Within r2SCAN+rVV10, As$_2$BRb$_3$ (C2/c) is found to have a one-dimensional r.m.s. amplitude of vibration of rubidium atoms at 298 K of 0.174 Å, a one-dimensional r.m.s. amplitude of vibration of boron atoms at 298 K of 0.138 Å and a one-dimensional r.m.s. amplitude of vibration of arsenic atoms at 298 K of 0.161 Å.
Ca$_2$Na$_3$O$_6$Ta (Fddd) was studied in r2SCAN meta-GGA, where its one-dimensional r.m.s. amplitude of vibration of sodium atoms at 298 K equals 0.107 Å, its one-dimensional r.m.s. amplitude of vibration of calcium atoms at 298 K equals 0.073 Å, its one-dimensional r.m.s. amplitude of vibration of tantalum atoms at 298 K equals 0.059 Å and its one-dimensional r.m.s. amplitude of vibration of oxygen atoms at 298 K equals 0.077 Å.
MgPd$_2$Sn (Fm$\bar{3}$m) was studied in r2SCAN meta-GGA, where its one-dimensional r.m.s. amplitude of vibration of magnesium atoms at 298 K equals 0.097 Å, its one-dimensional r.m.s. amplitude of vibration of palladium atoms at 298 K equals 0.112 Å and its one-dimensional r.m.s. amplitude of vibration of tin atoms at 298 K equals 0.087 Å.
O$_8$Ru$_2$Sr (R$\bar{3}$) was studied in r2SCAN meta-GGA, where its one-dimensional r.m.s. amplitude of vibration of strontium atoms at 298 K equals 0.130 Å, its one-dimensional r.m.s. amplitude of vibration of ruthenium atoms at 298 K equals 0.129 Å and its one-dimensional r.m.s. amplitude of vibration of oxygen atoms at 298 K equals 0.168 Å.